- cubic hafnium(IV) carbide in #225, rhodium diffusion by exchange with a vacancy, replacing carbon, with a carbon-site vacancy as its partner: PBEsol on r2SCAN geometries (remark: not checked against measurements; activation energies built on it missed their lab check) 3D migration barrier 3.03 eV, maximum saddle-point energy of the dopant-moving jumps, with the lowest dopant–vacancy pair as zero 1.16 eV
- α-quartz germanium(IV) oxide, interstitial aluminum (Al_i) diffusion, path: the lowest for long-range travel along one line, charge +3: PBEsol (remark: not checked against measurements) Em 0.39 eV
- cubic columbium carbide in #225, germanium diffusion by exchange with a vacancy, replacing carbon, with a carbon-site vacancy as its partner: r2SCAN (remark: not checked against measurements; activation energies built on it missed their lab check) 3D migration barrier 3.26 eV, maximum saddle-point energy of the dopant-moving jumps, with the lowest dopant–vacancy pair as zero 3.26 eV
- trigonal ditantalum carbide in #164, zinc diffusion by exchange with a vacancy, replacing tantalum, with a tantalum-site vacancy as its partner: r2SCAN (remark: not checked against measurements; activation energies built on it missed their lab check) migration energy in the (001) plane 3.62 eV, upper-bound activation energy for migration in three dimensions 5.64 eV, maximum saddle-point energy of the dopant-moving jumps, with the lowest dopant–vacancy pair as zero 1.55 eV
- hexagonal niobium(III) nitride in #187, osmium diffusion by exchange with a vacancy, replacing niobium, with a niobium-site vacancy as its partner: optB86b-vdW on r2SCAN geometries (remark: not checked against measurements; activation energies built on it missed their lab check) migration energy in the (001) plane 3.59 eV, upper-bound activation energy for migration in three dimensions 4.11 eV, maximum saddle-point energy of the dopant-moving jumps, with the lowest dopant–vacancy pair as zero 3.35 eV
- diffusion of the pair of substitutional Al and a vacancy on Si sites along the coincidence interface of tetragonal WSi2(110) with Ti-terminated TiN(111), 4:9 heterointerface supercell, azimuthal angle 0.2°, misfit strain of 1.2% and 0.4% accommodated in TiN: r2SCAN (remark: this method missed its lab check; an idealized interface) [-111] migration barrier 2.12 eV, Ea for in-plane migration perpendicular to [-111] 2.12 eV, minimum migration barrier over directions, relative to the bulk value 1.45 eV, migration barrier in the easiest direction minus the bulk's, plus the segregation energy 0.98 eV
- MoC in P-6m2, Ta migration by the vacancy mechanism, on Mo's site, paired with a vacancy of Mo: r2SCAN (remark: not checked against measurements; activation energies built on it missed their lab check) migration energy in the (001) plane 3.05 eV, upper-bound activation energy for migration in three dimensions 3.25 eV, maximum saddle-point energy of the dopant-moving jumps, with the lowest dopant–vacancy pair as zero 2.59 eV
- tetragonal TiAlN2 in #141, interstitial vanadium diffusion, alloy with ordered site occupancies: RPBE on r2SCAN geometries (remark: not checked against measurements; a lower, disordered structure isn't counted) migration barrier Em (∥ [001]) 0.66 eV, 3D migration barrier 0.80 eV, highest saddle-point energy along the V diffusion path relative to bulk V 8.43 eV
- cubic nickel monoaluminide in #221, niobium diffusion by exchange with a vacancy, replacing nickel, with a nickel-site vacancy as its partner: RPBE on r2SCAN geometries (remark: not checked against measurements; an upper bound; activation energies built on it missed their lab check) 3D migration barrier 2.41 eV, maximum saddle-point energy of the dopant-moving jumps, with the lowest dopant–vacancy pair as zero 1.52 eV
- diffusion of the interstitial H along the coincidence interface of Al-terminated θ-CuAl2(001) with two sheets of graphene, 3 surface cells on 20 of graphene, rotated 15°, with graphene strained by 3.5% and -0.4%: rev-vdW-DF2 (remark: the same calculation in r2SCAN missed its lab check; an idealized interface) [010] migration barrier 0.48 eV, [-100] migration barrier 0.48 eV, minimum migration barrier over directions, relative to the bulk value 0.33 eV, migration barrier in the easiest direction minus the bulk's, plus the segregation energy 0.00 eV
- diffusion of the pair of substitutional Mn and a vacancy on Si sites along the (110) twin boundary in MnP-type NiSi: r2SCAN (remark: not checked against measurements; a path might leave an antisite behind) [001] migration barrier 1.81 eV, [1-10] migration barrier 1.81 eV, minimum migration barrier over directions, relative to the bulk value 0.51 eV, migration barrier in the easiest direction minus the bulk's, plus the segregation energy -0.80 eV
- hexagonal pentatitanium trisilicide in #193, calcium diffusion by exchange with a vacancy, replacing titanium, with a titanium-site vacancy as its partner: r2SCAN (remark: not checked against measurements; an upper bound; activation energies built on it missed their lab check) migration barrier Em (∥ [001]) 2.93 eV, upper-bound activation energy for migration in three dimensions 4.00 eV, maximum saddle-point energy of the dopant-moving jumps, with the lowest dopant–vacancy pair as zero 1.22 eV
- ZrC in Fm-3m, Rh migration by the vacancy mechanism, on C's site, paired with a vacancy of C: RPBE on r2SCAN geometries (remark: not checked against measurements; activation energies built on it missed their lab check) 3D migration barrier 2.43 eV, maximum saddle-point energy of the dopant-moving jumps, with the lowest dopant–vacancy pair as zero 0.83 eV
- cubic titanium(IV) carbide in #225, lanthanum diffusion by exchange with a vacancy, replacing titanium, with a titanium-site vacancy as its partner: optB86b-vdW on r2SCAN geometries (remark: not checked against measurements; a lower path may be missing; activation energies built on it missed their lab check) 3D migration barrier 5.13 eV
- orthorhombic titanium disilicide in #63, rhodium diffusion by exchange with a vacancy, on the Si site, paired with a V_Si, axes a < c < b: optB86b-vdW on r2SCAN geometries (remark: not checked against measurements; activation energies built on it missed their lab check) migration energy in the (010) plane 1.06 eV, upper-bound activation energy for migration in three dimensions 2.40 eV, maximum saddle-point energy of the dopant-moving jumps, with the lowest dopant–vacancy pair as zero 1.06 eV
- orthorhombic zirconium disilicide in #63, magnesium diffusion by exchange with a vacancy, Si-site substitution with a V_Si partner, c < a < b setting: PBEsol on r2SCAN geometries (remark: not checked against measurements; activation energies built on it missed their lab check) migration barrier Em (∥ [001]) 1.06 eV, upper-bound migration barrier for diffusion in the (010) plane 1.07 eV, upper-bound activation energy for migration in three dimensions 2.06 eV, maximum saddle-point energy of the dopant-moving jumps, with the lowest dopant–vacancy pair as zero 0.35 eV